{"formula": "Cu", "sg": "Fm-3m", "case": "Ni-C pair (Ni on Cu's site and interstitial C), 108-site supercell", "xc": "PBEsol on rescaled r²SCAN geometries", "remark": "not checked against measurements", "E_bind for the most energetically favourable geometry found (positive if bound) [eV]": 0.508}
{"formula": "baddeleyite-type hafnium(IV) oxide", "case": "Sn_Hf-Ti_Hf associate, charge -1, spin 1/2, about C1 symmetry, nucleus: Sn with 6 O at 2.02 to 2.20 Å, part of the defect, 3.18 Å from the atom with the most spin", "xc": "hybrid DFT (HSE06)", "atomic spin population (Voronoi partitioning) [electrons]": 0.004, "PAW-sphere s spin population of the atom [electrons]": 0.005}
{"formula": "amorphous Ga-Zn-O with Ga:Zn = 5:1", "case": "Zn atom (bonded to 4 O; 2.65 Å from the defect) at an O vacancy holding one H (charge -1; as H on metal; the missing O was bonded to 3 Ga; nearest metals Ga at 1.9 Å, Ga at 2.0 Å, Ga at 2.5 Å, Ga at 2.9 Å and Zn at 3.0 Å)", "xc": "DFT (r2SCAN)", "remark": "not checked against measurements; a learned potential made the glass; metals trap two of the electrons; includes a lasting rearrangement of the glass; without the cell's charged background, about 0.2 eV higher per unit of positive charge; with the core hole its sign may differ", "initial-state contribution to the Zn 1s binding energy shift from the average over Zn atoms in the defect-free film [eV]": 0.04, "ΔE_B(Zn 1s, initial state) with respect to the same site in the defect-free cell [eV]": -0.03}
{"formula": "amorphous In-Zn-O with In:Zn = 1:1", "case": "O atom (neighbours Zn at 1.96 Å (which has 4 O), Zn at 2.02 Å (4 O), In at 2.24 Å (5 O), In at 2.26 Å (6 O)), defect-free, quenched sample 6, 1 eV broadening, energy scale calibrated to ZnO's measured peak", "xc": "r²SCAN with a full core hole", "remark": "not checked against measurements; a learned potential made the glass", "cross section at the 1st of 3 maxima in the O K-edge NEXAFS spectrum [Mb]": 1.02, "σ_peak (O K-edge, 2nd of 3 peaks) [Mb]": 1.03, "σ_peak (O K-edge XAS, peak 3 of 3) [Mb]": 0.85}
{"formula": "N2 Ta1 Ti1", "sg": "No. 141", "case": "Be_i center, an ordered alloy", "xc": "DFT (r2SCAN)", "net Bader charge of beryllium [e]": 1.67, "atomic magnetic moment of beryllium [μB]": 0, "Ω_rel [Å³]": 9.8, "minimum Be-N distance [Å]": 1.67}
{"formula": "amorphous In-Ga-Zn oxide (In:Ga:Zn = 3:1:1)", "case": "In atom (with a share of the trapped electrons; neighbours O at 2.12, 2.16, 2.31 and 2.39 Å; nearest metal Zn at 3.13 Å; 1.86 Å from the defect) at an O vacancy (charge 0; the missing O was bonded to 4 In; nearest metals In at 1.9 Å, In at 2.3 Å, In at 2.6 Å, In at 2.6 Å and In at 2.8 Å)", "xc": "DFT (r2SCAN)", "remark": "a learned potential made the glass; it may ionize in a larger cell", "increase in s-electron count within the atomic sphere relative to the same atom without the defect": 0.15}
{"formula": "Si dangling bond (backed by three Si) with added NH2 near the interface of SiO2 on Si0.75Ge0.25(001) strained to Si", "case": "0.8 Å into the Si0.75Ge0.25 from interface 2", "xc": "hybrid DFT (HSE06)", "remark": "one site in one model; shallow levels aren't counted; a lower structure may be missing; its depth differs with its charge", "charge state stable throughout the band gap of Si0.75Ge0.25 [e]": 0.00}
{"formula": "W dissolved interstitially in low-k organosilicate glass (SiCOH) with two CH3 groups for every three Si", "case": "charge +1, mean over cells", "xc": "DFT (r2SCAN)", "remark": "the glass is a bond-switching model", "Bader charge of W at the start of migration [e]": 1.67, "initial-state total magnetic moment for migration [μB]": 2, "closest-atom distance from W at the starting site for migration [Å]": 1.68, "network deformation energy of the glass in the initial configuration of the diffusion hop [eV]": 7.80}
{"formula": "dissociation of adsorbed PF3 into PF2* and F* on Al-terminated NiAl(100)", "xc": "r²SCAN+rVV10//rev-vdW-DF2", "remark": "not checked against measurements; an adsorbate has partly split", "surface reaction energy ΔE, each adsorbate in its own cell [eV]": -1.79}
{"formula": "gas-phase oxidative addition Ru(chd)(CO)2 + PH3 → RuH(PH2)(chd)(CO)2", "case": "chd: 1,3-cyclohexadiene", "xc": "ωB97X-D3(BJ)", "q(Ru) (Hirshfeld, reactant 1) [e]": 0.30, "second reactant's reacting P–H bond length [Å]": 1.42, "second-reactant Mayer bond order for the P–H bond that undergoes reaction": 0.98, "Hirshfeld charge at the P center of the second reactant [e]": 0.02}
{"formula": "gas-phase reaction Al(CH3CH(CH3)O)(CH3)2 + Si(NH2)(OSiH3)3 → Al(CH3CH(CH3)O)(CH3)(NH2) + Si(CH3)(OSiH3)3", "case": "second reactant: a molecular model of an amino group on oxide; surface modeled: silicon oxynitride", "xc": "transition-state theory with Eckart tunneling on PBE0-D3(BJ)//ωB97X-D3(BJ)", "remark": "not checked against measurements", "log10 k at 100 °C (high-pressure limit, k in cm³ molecule⁻¹ s⁻¹)": -22.6, "log10 k at 200 °C (high-pressure limit, k in cm³ molecule⁻¹ s⁻¹)": -21.9, "log10 k at 300 °C (high-pressure limit, k in cm³ molecule⁻¹ s⁻¹)": -21.4, "log10 k at 400 °C (high-pressure limit, k in cm³ molecule⁻¹ s⁻¹)": -21.0}
{"formula": "hydroxylated (101) face of α-cristobalite SiO2 with 4.9 OH nm⁻² present as single silanols", "case": "gain peak (mostly the antisymmetric Si-O stretch of O bonded to two Si) in the infrared difference spectrum (after less before, reacting groups only, field normal to the surface, 20 cm-1 line width) of the step O-H* + SiH3(NiPr2) → O-SiH3* + HNiPr2, 1.6 nm² cell", "xc": "r²SCAN+rVV10", "remark": "not checked against measurements; the product may have lower forms", "integrated absorption intensity A gained per cell, as for one IR line of equal height [km/mol]": 240}
{"formula": "SiH2(GeH3)-H cluster modelling SiGe, with its Si-H bond oxidized by H2O2 + NH3 in aqueous solution", "case": "3 further explicit waters, etchant at 1 mol/L, its parts already together, multistep oxidation", "xc": "PBE0-D3(BJ)/SMD//B3LYP-D4", "remark": "this method missed its lab check", "Gibbs free energy of association of the separated reactants into the reactant complex at 25 °C [kJ mol⁻¹]": 25.3, "first transition-state free energy referenced to the reactants at infinite separation (silicon–oxygen bond formation, 25 °C) [kJ mol⁻¹]": 58.7, "free energy of the adduct intermediate relative to the isolated reactants at 25 °C [kJ mol⁻¹]": 54.7, "relative Gibbs energy of TS2 at 25 °C (forming H–O, breaking Si–H and O–O, separated reactants = 0) [kJ mol⁻¹]": 95.7, "Gibbs energy ΔG of the post-reactive complex relative to the reactants at infinite separation (25 °C) [kJ mol⁻¹]": -392.3}
{"formula": "amorphous Si2N2O surface with 1.7 NH2/nm², 3.4 OH/nm² and 3.4 NH/nm²", "case": "etch step (*N)(*O)2Si(NH2) + HF(g) → (*N)(*O)2SiF + NH3(g) (HF replacing NH2, with a neighbouring group of the surface as the proton's relay), at the Si that starts bonded to O at 1.63, O at 1.64, N at 1.71 and N at 1.72 Å, whose 1.71 Å bond breaks, 1.18 nm² cell", "xc": "r²SCAN+rVV10", "remark": "one patch of a glass that a learned potential made; one site of one small amorphous model; the surface is metastable, as it has a lower form", "highest occupied orbital energy of the initial slab on the absolute vacuum scale [eV]": -5.58, "E_LUMO − E_vac of the slab before reaction [eV]": -1.15}
{"formula": "alpha-Al2O3", "sg": "R-3c", "case": "F on O's site next to Zr on Al's site, charge -1, spin 1/2, about C1 symmetry, nucleus: O with 4 Al at 1.86 to 1.99 Å, 3.27 Å from the atom with the most spin", "xc": "r²SCAN on HSE06 geometries", "nuclear quadrupole coupling constant of ¹⁷O [MHz]": 2.29, "atomic spin population (Voronoi partitioning) [electrons]": 0.026}
{"formula": "dissociation of adsorbed CH3CH2OH into adsorbed CH3CHOH and H on Cl-precovered Ru(0001) (5.9 Cl atoms per nm²)", "case": "1.02 nm² cell", "xc": "rev-vdW-DF2", "carbon-hydrogen distance in the activated complex (bond being broken) [Å]": 1.58, "magnitude of the TS imaginary frequency with the slab atoms held fixed [cm⁻¹]": 910, "net charge on the adsorbate at the saddle point (Bader partitioning) [e]": -0.08, "change in forward activation energy on including zero-point energy [eV]": -0.19}
{"formula": "reaction Co(acac)3* → Co(CH3C(O)CHC(CH2)O)(acac)2* + H* on Co/Si-terminated CoSi(100) precovered with 1.9 N(CH3)2 per nm²", "case": "1.56 nm² cell, acac: acetylacetonate", "xc": "RPBE//rev-vdW-DF2", "transition-state energy relative to that on the clean surface, both referenced to the gas phase [eV]": 1.38}
{"formula": "Si vacancy near the interface of HfO2/SiO2 on Si0.75Ge0.25(001) pseudomorphically strained to Si", "case": "4.5 Å into the Si0.75Ge0.25 from interface 4, the lower (001) face of Si0.75Ge0.25 against SiO2, at a site bonded to 1 Ge + 3 Si", "xc": "TASK", "remark": "one site in one model; includes a wider rearrangement of the stack; not converged with the cell's size; the same calculation in HSE06 missed its lab check", "(0/-1) charge transition level above the VBM of Si0.75Ge0.25 [eV]": 0.22, "(-1/-2) charge transition level above the VBM of Si0.75Ge0.25 [eV]": 0.71}
{"formula": "Pt(111)/wz-Al0.67Sc0.33N(0001)/Pt(111) heterostructure under short-circuit conditions", "case": "8 cation planes thick, ordered alloy with zigzag chains of the rarer cation, fcc Pt strained to fit the film, abrupt single-domain model, with Hf in place of all the outermost cations at its top interface, at the bottom electrode", "xc": "TASK on r²SCAN+rVV10 geometries", "remark": "the same calculation in r2SCAN+rVV10 missed its lab check; includes any change in the interface's bonding", "change in electron Schottky barrier height on polarization reversal (P away from minus toward the electrode) [eV]": -0.39}
{"formula": "the aqueous reaction NH2OH + H16Si10 (SMILES [SiH2]1[SiH]2[SiH2][SiH]3[SiH2][SiH]1[SiH2][SiH]([SiH2]2)[SiH2]3) → H17NOSi10 (SMILES NO[SiH]1[SiH]2[SiH2][SiH]3[SiH2][SiH]([SiH2]2)[SiH2][SiH]1[SiH2]3) + H2", "case": "undissociated molecules at 1 mol/L in pure water, no explicit solvent", "xc": "ωB97M-V/SMD//B3LYP-D4", "remark": "checked against only a few measurements", "Gibbs free energy change for the reaction at 25 °C [kJ mol⁻¹]": -39.8, "electronic reaction energy ΔE [kJ mol⁻¹]": -44.2}
{"formula": "R3m InGaZnO4 with 25% of the Ga atoms replaced by Sb (3.1×10²¹ cm⁻³)", "case": "crystal with Ga and Zn in separate layers, periodic array of neutral dopants, at the undoped r2SCAN lattice, site symmetry m, no spin-orbit coupling", "xc": "TASK on r²SCAN geometries", "remark": "not checked against measurements; one dopant per cell can't show mixed charge states", "free-carrier-to-dopant ratio n_free/N_dop (carriers in host bands)": 0.00}
{"formula": "β-Si3N4(10-10) with 4.5 NH2 and 4.5 NH per nm²", "case": "etch step (*N)3Si(NH2) + HCl(g) → (*N)3SiCl + NH3(g) (HCl replacing NH2), 1.32 nm² cell", "xc": "r²SCAN+rVV10", "remark": "the saddle covers only a later part of the step", "ΔE_ZPE of the transition state vs. separated reactants [eV]": 0.19}
{"formula": "Ni occupying Si sites at the (131) twin plane in C54 TiSi2", "case": "1.37 solute atoms per nm², with a the shortest axis and c the longest", "xc": "DFT (PBEsol)", "remark": "not checked against measurements", "lowest segregation energy relative to the same kind of site in bulk TiSi2 (negative if bound) [eV]": -1.20}
{"formula": "elementary step MoOCl3* → MoCl3* + O* on CH3-covered Mo(110) with 7.1 preadsorbed CH3 per nm²", "case": "1.12 nm² cell", "xc": "harmonic transition-state theory on r²SCAN+rVV10//rev-vdW-DF2", "remark": "the same calculation in rev-vdW-DF2 missed its lab check on clean surfaces' barriers; the saddle has no imaginary mode on a rigid slab; the layer rearranges into a higher form than its reference, and a lower one may exist; may be too fast, as any rise to the separated fragments isn't counted; further bonds break past the saddle", "log10 of the reactive sticking coefficient at 300 °C, neglecting site blocking by the layer": 0.0}
{"formula": "a single Co adatom on monolayer 1T-PtS2", "xc": "r²SCAN+rVV10", "remark": "this method missed its lab check on metal adatoms", "adsorption energy relative to the free atom (negative = bound) [eV]": -2.412}
{"formula": "clean InN(0001) 2x2, In adatom model", "case": "reaction PH3(g) → PH2* + H* (dissociative adsorption; PH2 goes to the In rest atom and H to the In adatom) at an adatom and the nearest rest atom (bare In and bare In), 1.30 nm² cell", "xc": "transition-state theory on RPBE//r²SCAN+rVV10", "remark": "r2SCAN+rVV10 missed its lab check on barriers; its electronic state is in doubt; the surface has already gained unpaired spins", "common logarithm of the rate constant in s⁻¹ for the adsorbed reactant to cross the barrier at 400 °C": 8.2}
{"formula": "amorphous 1:4:1 indium-gallium-zinc oxide", "case": "Ga atom (bonded to 4 O; 3.08 Å from the defect) at interstitial H (charge -1; as H on metal; nearest metals Zn at 1.7 Å, Zn at 1.7 Å, Ga at 2.6 Å, Ga at 3.1 Å and In at 3.3 Å)", "xc": "HSE06 on r²SCAN geometries", "remark": "such values missed their lab check; a learned potential made the glass; usually not the lowest form at this charge", "quadrupole interaction constant C_Q of the ⁷¹Ga nucleus [MHz]": 18.3}
{"formula": "interstitial H near the HfO2/Ga-terminated GaAs(001) interface", "case": "2.5 Å into the GaAs from interface 2, the lower cation-terminated (001) face of GaAs against HfO2, bonded to 1 As at charge +1, bonded to 1 Ga at charge -1", "xc": "hybrid DFT (HSE06)", "remark": "one site in one model", "total spin magnetization in charge state 0 [μB]": 1, "shortest bond distance from the H atom, to a neighbouring Ga, charge state 0 [Å]": 1.665, "intrinsic atomic orbital charge, H atom, q = 0 [e]": -0.09, "maximum on-site spin moment from Hirshfeld partitioning, on As, charge state 0 [μB]": 0.43}
{"formula": "ScF3(100) at its fivefold site", "case": "ligand transfer F* + BCl3 → Cl* + BFCl2, which hands Cl to a top Sc atom (originally bonded to 5 F; already with 2 Cl in place of as many F), 1.62 nm² cell", "xc": "ωB97M-V//r²SCAN+rVV10", "remark": "r2SCAN+rVV10 missed its lab check on barriers; a higher saddle may lie on the way; other bonds change too; the saddle covers only a later part of the step", "activation energy E_a, referenced to the adsorbed state [eV]": 0.29, "TS energy relative to separated reactants [eV]": -1.02, "overall barrier height with desorption, max(E_j − E_i) for state j after state i [eV]": 1.33}
{"formula": "amorphous Ga2O3", "case": "O atom (bonded to 3 Ga; 3.15 Å from the defect) at an O vacancy holding one H (charge +1; as H on metal; the missing O was bonded to 3 Ga; nearest metals Ga at 1.9 Å, Ga at 2.2 Å, Ga at 2.6 Å, Ga at 2.7 Å and Ga at 2.9 Å)", "xc": "DFT (r2SCAN)", "remark": "such values missed their lab check; a learned potential made the glass", "¹⁷O quadrupolar coupling constant C_Q [MHz]": 5.16, "electric field gradient asymmetry parameter": 0.57}
{"formula": "interstitial H in amorphous In-Ga-Zn-O with an In:Ga:Zn atomic ratio of 3:2:1", "case": "174-atom sample no. 1", "xc": "HISS", "remark": "a learned potential made the glass; the activation energy is too high, to judge by measurements", "long-range migration barrier from the lowest-energy site, charge state +1 [eV]": 1.41}
{"formula": "amorphous Ga-Zn oxide (Ga:Zn = 2:1)", "case": "Zn atom (with a share of the trapped electrons; neighbours O at 1.98, 2.08 and 2.16 Å; H at 2.02 Å; nearest metal Ga at 2.60 Å; 1.64 Å from the defect) at an O vacancy with one H 2.0 Å away (charge -1; as H on metal; the missing O was bonded to 2 Ga and 2 Zn; the metals nearest to the vacant site are Ga at 1.5 Å, Zn at 1.6 Å, Ga at 2.0 Å, Zn at 2.7 Å and Zn at 2.8 Å)", "xc": "LAK on r²SCAN geometries", "remark": "such values missed their lab check; a learned potential made the glass; metals trap two of the electrons", "⁶⁷Zn C_Q [MHz]": -18.4, "electric field gradient asymmetry parameter": 0.51}